First-principles data

Crystal & Space group & Theory & Computed electronic band gap [eV] & expt. \\
\hline
AgNb2F12 & P-1, No. 2 & DFT-HSE06 & 3.26 & - \\
Cs3Br2Cl & Immm & DFT-HSE06 & 5.63 & - \\
Cs4Au2BiAs & Amm2, No. 38 & DFT-HSE06 & 1.54 & - \\
ZnPd2PtO6 & Cmmm & DFT-HSE06 & 0.23 & - \\
K2Cd2SnTe4 & C2/m, No. 12 & DFT-HSE06 & 1.44 & - \\
Ba3Ta2Se8 & P2, No. 3 & r2SCAN+rVV10 & 0.63 & - \\
SrMnF4 & Cmc21, No. 36 & DFT-HSE06 & 4.94 & - \\
C11H15BO3 & P-1, No. 2 & DFT-HSE06 & 4.41 & - \\
C22H18CoN2O10 & P-1, No. 2 & r2SCAN+rVV10 & 1.42 & - \\
Zr8Bi & I4/mmm, No. 139 & DFT-r2SCAN & 0.00 & - \\
CuGa2O4 & I41/amd & DFT-HSE06 & 3.08 & CuGa2O4 (amorphous): optical gap = 3.59 eV (film, as-deposited by RF sputtering, not crystallized, Tauc plot) \\
KCd2Zn2P3 & R-3m, No. 166 & DFT-HSE06 & 0.25 & - \\
NaBiMn2Cl8 & P2/m, No. 10 & DFT-HSE06 & 3.94 & - \\
K3P6N11 & P4132, No. 213 & DFT-HSE06 & 5.40 & - \\
La6Ti2O5S8 & P21/m, No. 11 & DFT-HSE06 & 2.46 & - \\
VRuAs & F-43m, No. 216 & DFT-HSE06 & 1.16 & - \\